DFT results

AuRuTi2 in P4/mmm by HSE12s+SOC → density of states within about 0.2 eV of the Fermi energy 0.705 states/eV per atom, average v_F 3.957 10⁵ m/s
Al2Zn13 in R-3m, neutral Zn monovacancy (6-fold site), 30-atom cell, Al-rich by HSE06 (remark: doubtful: it includes the strain energy of another functional's geometry) → formation enthalpy 0.81 eV
NiIrTiSc(110) surface in F-43m, 4.4 Å film by r2SCAN+rVV10 → work function φ 3.71 eV
VMgO3 in Cmcm by BEEF-vdW → max. atomic spin moment m_s 0.998 Bohr magnetons
Cu6CaSi2 in P4/mmm, Sb replacing Si, 1 in 8 by PBEsol → density of states within about 0.4 eV of the Fermi energy 0.292 states/eV per atom
AuAgRb2H6(100) surface in I4/mmm, 8.7 Å film by PBEsol → IP 4.52 eV
Rh3CuZn2, (010) film, about 13 Å thick ({110} on the underlying cubic axes), with Ni for the outermost Cu by HSE06 (remark: doubtful) → total magnetic moment per atom 0.28 μ_B/atom
Co5GeSi4(101) surface in P4/m, 9.7 Å film by LDA (remark: doubtful: it includes the strain energy of another functional's geometry) → E_surf 2.01 J/m2
V2Mo2Se7Te in Cm by rVV10 → density of states within about 0.4 eV of the Fermi energy 0.265 states/eV per atom, spin polarisation of the electronic states near the Fermi level -24.11 %, max. atomic spin moment m_s 0.928 Bohr magnetons
MnBaP2Se8 in P-3 by EV93 (remark: doubtful: the gap is so narrow that the bands may be inverted) → hole effective mass (harmonic mean over directions) 0.938 m₀
orthorhombic MgSiN2 in Pna21, Sb replacing Mg, 25% Sb by r2SCAN → total magnetization of the cell 1 Bohr magnetons, max. atomic spin moment m_s 0.144 Bohr magnetons
Y8As3Te4Se in R-3m, neutral As vacancy, 32-atom cell by r2SCAN-L → density of states within about 0.4 eV of the Fermi energy 0.457 states/eV per atom
SnHfS3Se in P3m1, As replacing S (site 4 of 6), 1 in 18 by BEEF-vdW (remark: doubtful: the moment doesn't fit the electron count, so bands are partly filled on this k-mesh) → total magnetization of the cell 0.838 Bohr magnetons, max. atomic spin moment m_s 0.183 Bohr magnetons
PtCoGeSi in Pmc21, Ga replacing Co, 1 in 8 by HSE06 → density of states within about 0.4 eV of the Fermi energy 0.186 states/eV per atom
NiScLaS3(010) surface in P21/m, 3.7 Å film by HLE16 → IP 5.58 eV
Sn2HgBi2 in P4/mbm, (100) surface, 12.9 Å film by HISS+SOC (remark: doubtful) → work function φ 4.11 eV